DFT results

We ran DFT-LDA on Sn4S3Se3Te2 (space group Pm) and found that its mean density of states in a window of roughly ±0.4 eV centred on EF is 0.242 states/eV per atom.